Calculated properties

HgZn3Te4 [Pmn2_1, No. 31], substitutional silver impurity at the mercury site (AgHg), 1/4 substitution | LDA (remark: doubtful: it includes the strain energy of another functional's geometry) | substitution energy: 0.6 eV
Ta7Mo [P2/m, No. 10], substitutional titanium impurity at the tantalum site (TiTa) (site 2 of 4), 1/28 substitution | r2SCAN | substitution energy: 0.1 eV
SnB2TiO6 [R-3, No. 148], substitutional hafnium impurity at the titanium site (HfTi), 1/4 substitution | PET-OMat-S (machine-learned potential) | substitution energy: -1.6 eV
ZnGeO3 [Pnma], In substituting for Zn, 1 in 8 | vdW-DF (remark: doubtful: it includes the strain energy of another functional's geometry) | substitution energy: 0.7 eV
BaMnFeP2 [I-4m2], Cl substituting for P, 1 in 10 | MACE-MPA-0 (machine-learned potential) | substitution energy: 1.4 eV
Mg2Rh5GaB2 [P4/mbm, No. 127], substitutional tin impurity at the gallium site (SnGa), 1/4 substitution | r²SCAN+SOC | substitution energy: 0.8 eV
Li4CuBr5 [R3m, No. 160], substitutional tellurium impurity at the bromine site (TeBr) (site 3 of 5), 1/15 substitution | r2SCAN | substitution energy: 1.4 eV
K2HTiF7 [P2_1/m, No. 11], substitutional bismuth impurity at the titanium site (BiTi), 1/4 substitution | PBEsol | substitution energy: 7.6 eV
Zr2IBr5 [Amm2, No. 38], substitutional sulfur impurity at the iodine site (SI), 1/4 substitution | HSE06+D3(BJ) | substitution energy: -0.2 eV
BeAg2SnTe4 [I-42m], Hg substituting for Ag, 1 in 8 | LDA (remark: doubtful: it includes the strain energy of another functional's geometry) | substitution energy: -0.1 eV
Co4InSe8 [F-43m, No. 216], substitutional bismuth impurity at the indium site (BiIn), 1/4 substitution | HSE06 | substitution energy: 1.5 eV
bismuth cuprate (Bi2CuO4) [P4/ncc, No. 130], substitutional molybdenum impurity at the bismuth site (MoBi), 1/8 substitution | HSE06 (remark: not the ground state; doubtful: it includes the strain energy of another functional's geometry) | substitution energy: 0.6 eV
tetragonal Pt3Al [P4/mbm, No. 127], substitutional sodium impurity at the aluminum site (NaAl), 1/8 substitution | r2SCAN | substitution energy: 2.8 eV
Sr2Ir3AuGa4 [C222], Al substituting for Ga (site 1 of 3), 1 in 12 | r2SCAN | substitution energy: -0.4 eV
Cd3HgZn2S6 [P3m1, No. 156], substitutional tellurium impurity at the sulfur site (TeS) (site 5 of 6), 1/18 substitution | HSE06 (remark: doubtful: it includes the strain energy of another functional's geometry) | substitution energy: 0.3 eV
Ni3Zn3Ga [R-3m, No. 166], substitutional silicon impurity at the gallium site (SiGa), 1/4 substitution | SCAN+rVV10 (remark: doubtful: it includes the strain energy of another functional's geometry) | substitution energy: -0.1 eV